HSE06 gives Ca on Ga's site next to Zr on Ga's site in beta-Ga2O3 (C2/m) (charge +1, spin 1/2, on the Ga site with 6 O at a mean 2.00 Å and the Ga site with 6 O at a mean 2.00 Å, about C1 symmetry, nucleus: O with 3 Ga at 1.84 to 1.97 Å, 2.77 Å from the atom with the most spin) an integrated p spin density inside the atomic PAW sphere of 0.059 electrons.
HSE06 predicts that N on O's site next to Ti on Hf's site in monoclinic HfO2 (P21/c) (charge 0, spin 1/2, on the O site with 3 Hf at a mean 2.08 Å, about C1 symmetry, nucleus: O with 3 Hf at 2.13 to 2.22 Å and 1 Ti at 2.29 Å, 2.89 Å from the atom with the most spin) (remark: this charge is never the stable one) has an integrated p spin density inside the atomic PAW sphere of 0.014 electrons.
HSE06 gives Cl on O's site next to Si on Al's site in alpha-Al2O3 (R-3c) (charge -1, spin 1/2, about C1 symmetry, nucleus: O with 4 Al at 1.87 to 1.98 Å, 2.72 Å from the atom with the most spin) an integrated p spin density inside the atomic PAW sphere of 0.013 electrons.
HSE06 predicts that N on O's site next to Si on Y's site in cubic Y2O3 (Ia-3) (charge -1, spin 1/2, on the Y site with 6 O at a mean 2.28 Å, about C1 symmetry, nucleus: O with 4 Y at 2.23 to 2.30 Å, 4.26 Å from the atom with the most spin) (remark: this charge is never the stable one) has an integrated p spin density inside the atomic PAW sphere of 0.013 electrons.
HSE06 predicts that a zinc atom occupying an indium lattice site neighboring a titanium atom occupying an indium lattice site in c-In2O3 (charge +1, spin 1/2, on the In site with 6 O at a mean 2.19 Å and the In site with 6 O at a mean 2.19 Å, about C1 symmetry, nucleus: O with 3 In at 2.16 to 2.26 Å, with the most spin) (remark: a lower, rearranged state exists) has an integrated p spin density inside the atomic PAW sphere of 0.669 electrons.
HSE06 predicts that a nickel atom occupying a boron lattice site in c-BN (charge +1, spin 1, about Cs symmetry, nucleus: N with 3 B at 1.53 to 1.57 Å and 1 Ni at 1.77 Å, 1.77 Å from the atom with the most spin, mean of 2 alike) has an integrated p spin density inside the atomic PAW sphere of 0.151 electrons.
HSE06 gives a copper atom occupying a zinc lattice site neighboring an aluminum atom occupying a zinc lattice site in zincite (ZnO) (charge +1, spin 1/2, about Cs symmetry, nucleus: O with 1 Cu at 1.92 Å and 3 Zn at 1.99 Å, 1.92 Å from the atom with the most spin) an integrated p spin density inside the atomic PAW sphere of 0.072 electrons.
HSE06 gives a vacancy on the oxygen sublattice neighboring an aluminum atom occupying a germanium lattice site in alpha-quartz GeO2 (P3121, trigonal) (charge 0, spin 1/2, about C1 symmetry, nucleus: O with 2 Ge at 1.73 to 1.77 Å, 1.77 Å from the atom with the most spin) an integrated p spin density inside the atomic PAW sphere of 0.058 electrons.
HSE06 gives the hydrogen interstitial neighboring a lithium atom occupying an aluminum lattice site in wurtzite AlN (P63mc, hexagonal) (charge 0, spin 1/2, about Cs symmetry, nucleus: N with 3 Al at 1.89 to 1.93 Å and 1 Li at 2.10 Å, with the most spin) an integrated p spin density inside the atomic PAW sphere of 0.495 electrons.
HSE06 predicts that Cr on La's site in hexagonal La2O3 (P-3m1) (charge 0, spin 3/2, about Cs symmetry, nucleus: O with 1 Cr at 1.94 Å and 3 La at 2.47 to 2.54 Å, 1.94 Å from the atom with the most spin) has an integrated p spin density inside the atomic PAW sphere of 0.008 electrons.
HSE06 predicts that a molybdenum atom occupying a tin lattice site in tetragonal rutile SnO2 (charge +1, spin 1/2, about D2h symmetry, nucleus: O with 1 Mo at 1.99 Å and 2 Sn at 2.10 to 2.11 Å, 1.99 Å from the atom with the most spin, mean of 4 alike) has an integrated p spin density inside the atomic PAW sphere of -0.006 electrons.
HSE06 predicts that a vacancy on the oxygen sublattice neighboring a titanium atom occupying a hafnium lattice site in hafnon (HfSiO4) (charge -1, spin 1/2, about Cs symmetry, nucleus: O with 1 Si at 1.61 Å, 1 Ti at 2.11 Å and 1 Hf at 2.20 Å, 2.11 Å from the atom with the most spin) has an integrated p spin density inside the atomic PAW sphere of 0.002 electrons.